Simulation summary

Calculations on W2CdMgO6 (No. 31) with DFT-PBE (remark: doubtful: the average over energy may be far from the value at the Fermi level itself, and can even change the other way) yield a density of states within about 0.4 eV of the Fermi level of 0.362 states/eV per atom.

With DFT-PBEsol, we obtain for Cu8SbAs3 (No. 38) (under biaxial strain of -1% in the (010) plane) a density of states within about 0.4 eV of the Fermi level of 0.308 states/eV per atom.